Formula; System; Method; Remark; ΔE‡_elec(gas) contribution to ΔG‡ (25 °C) [kJ mol⁻¹]; Continuum solvation correction ΔΔG_solv to the free-energy barrier at 25 °C [kJ mol⁻¹]; Zero-point energy contribution to the Gibbs free energy of activation at 25 °C [kJ mol⁻¹]; Thermal enthalpy term in the activation free energy at 25 °C [kJ mol⁻¹]; Entropic component of the activation free energy (−TΔS, 25 °C) [kJ mol⁻¹]
attack of HF(aq) that breaks the Si–N bond of Si(OH)3-N(SiH3)2 (a cluster representing silicon nitride); microsolvated by 3 extra waters, 1 mol/L etchant, associative route; ωB97M-V/SMD//B3LYP-D4; "this method missed its lab check; ωB97M-V's Si-N barriers are far below those from measured etch rates"; -29.4; 20.5; 11.2; -5.4; 65.1
attack of HF(aq) that breaks the Si–N bond of Si(NHSiH3)2(NH2)-NH2 (a cluster representing silicon nitride); microsolvated by 3 extra waters, 1 mol/L etchant, associative route; ωB97M-V/SMD//B3LYP-D4; "this method missed its lab check; ωB97M-V's Si-N barriers are far below those from measured etch rates"; 5.6; 30.9; -11.7; 3.4; -9.1